* Sc5Co [C2/m], (100) facet, slab thickness = 15.2 Å: r2SCAN+rVV10 surface energy σ 1.30 J m-2
* Cr6PdRh [Pm-3]: r2SCAN V/N 12.3 Å³ per atom
* lanarkite (Pb2SO5): AM05 calculated Eg 3.18 eV
* Sc4Ni5Zn [P4/mmm], Va(Zn)^0, 40-atom simulation cell, with respect to the elemental phases: SevenNet-l3i5 (machine-learned potential) energy of formation 1.51 eV
* Mn5ZnGa4 [P4/mmm]: HSE06 total magnetic moment per atom 1.85 μ_B/atom
* Re2SeTe3 [P-1], 2D sheet, 2-layer slab: r2SCAN+rVV10 ionization potential 4.92 eV
* LuAuIn [P31m], Cd(Au) (next to 3 In and 6 Lu), site fraction 1/9: optPBE-vdW electronic DOS in a window of about ±0.4 eV centered on the Fermi energy 0.327 states/eV per atom
* Fe7Co5Ni2 [P4/mmm], Pt(Fe) (site 4 of 4), doped with 14.3% platinum: HSEsol electronic DOS in a window of about ±0.4 eV centered on the Fermi energy 0.223 states/eV per atom, degree of spin polarisation around EF -3.12 %, total spin moment ms of the cell 30.52 Bohr magnetons, maximum local spin moment 3.369 Bohr magnetons
* HfTiSi2O8 [Imm2]: HSE06 mass density 5.949 g/cm3, average nearest-neighbor distance 1.793 angstrom, unit cell dimension a 6.189 angstrom, cell length b 6.353 angstrom, c-axis lattice parameter 5.829 angstrom, mean Si–neighbor distance (6 nearest neighbors) 1.823 angstrom
* LiCuGa2Se4 [I-42m]: PBEsol+D3 mh* (harmonic average over directions) 0.338 m₀, isotropic shear modulus μ (Hill approximation) 21.53 GPa, Young's modulus (Voigt–Reuss–Hill average) 57.29 GPa, elastic stiffness c11 73.68 GPa, elastic stiffness c12 48.71 GPa, elastic stiffness c13 46.36 GPa
* TaNbAsP [Pc], Va(As)^0 (site 2 of 2), 32-atom simulation cell, with respect to the elemental phases: PET-OMAD-S+D3(BJ) (machine-learned potential) energy of formation 4.09 eV
* Zr2Co2Cu [P4/mbm], (100) facet, slab thickness = 13.2 Å: vdW-DF2 (remark: doubtful: it includes the strain energy of another functional's geometry) surface energy σ 1.61 J m-2
* Cm3CdO4 [R-3m]: PBEsol+U (remark: doubtful) electronic DOS in a window of about ±0.4 eV centered on the Fermi energy 0.312 states/eV per atom
* Cs2PdI2Cl4 [I4/mmm], (100) facet, slab thickness = 16.1 Å: PBEsol surface energy σ 0.14 J m-2
* Ag4Cd2SnGeS8 [Pm]: PET-OMAD-S (machine-learned potential) vt (polycrystal) 1.760 km/s, θD from elastic constants 208.0 K
* WIr2In [P4/mmm], (110) facet, slab thickness = 8.1 Å: PBEsol surface energy σ 2.44 J m-2